Computed values

Q: What does DFT (r2SCAN) give for neutral P on the Be site in Sr2BeP2 (space group Cmc21, No. 36) (30-atom supercell)?
A: The mean outward displacement of first-shell atoms from the defect site is 0.215 Å and the largest atomic shift in the host crystal is 0.401 Å.

Task: estimate the hybrid DFT (HSE06) result for the (010) surface of BaLaAgS3 (space group P21/m) (6.4 Å film).
Answer: ⟨dNN⟩ 2.690 Å, slab thickness between the outermost nuclei 5.082 Å and shortest interatomic distance 2.485 Å

Q: What does DFT-PBEsol give for FePt4(100) surface (space group I4/m, No. 87) (6.1 Å thin film)?
A: The net spin moment is 0.83 μB/atom.

Q: What does DFT-PBEsol give for N substituting for C in WMo2C3 (space group P-62m) (1 in 18)?
A: The electronic DOS in a window of about ±0.4 eV centered on the Fermi energy is 0.180 states/eV per atom.

Q: What does hybrid DFT (HSE06) give for a neutral Sn monovacancy in V3Sn (space group P4/mmm, No. 123) (32-atom supercell)?
A: The electronic DOS in a window of about ±0.4 eV centered on the Fermi energy is 0.647 states/eV per atom.

Q: What does DFT-PBEsol give for a neutral Ga monovacancy (site 1 of 2) in In3Ga2As2Sb3 (space group Imm2, No. 44) (30-atom supercell, referenced to the pure elements)?
A: The energy of formation is 2.34 eV.

Task: estimate the RS-DDH result for neutral interstitial O in FrYO2 (space group P63/mmc, No. 194) (32-atom supercell) (remark: doubtful).
Answer: calculated largest eigenvalue gap in the neighborhood of the Fermi level 2.281 eV

Q: What does DFT (r2SCAN) give for a (100) surface slab of Ca2Ni2Ge (≈9-Å-thick layer with the outermost Ca substituted by Sr, indices in the ordered crystal's lattice basis)?
A: The electron work function is 2.44 eV.

Q: What does DFT-PBEsol give for HfTi7N4(010) surface (space group Imm2, No. 44) (6.9 Å thin film)?
A: The surface energy σ is 2.55 J/m2.

Q: What does GAM give for GaBAsSb (space group Pmm2, No. 25)?
A: The electronic DOS in a window of about ±0.4 eV centered on the Fermi energy is 0.065 states/eV per atom.

Task: estimate the DFT-PBEsol result for a neutral Pb monovacancy in Zr5Pb3O (space group P63/mcm, No. 193) (36-atom supercell, referenced to the pure elements).
Answer: energy of formation 2.71 eV

Q: What does DFT-PBEsol give for LaBi2Sb2 (space group Cmcm)?
A: The a-axis lattice constant is 4.480 Å, the lattice constant b is 27.45 Å, the unit-cell edge length c is 4.737 Å, the volumetric mass density is 9.128 g/cm³, the ⟨dNN⟩ is 3.258 Å and the shortest interatomic distance is 3.226 Å.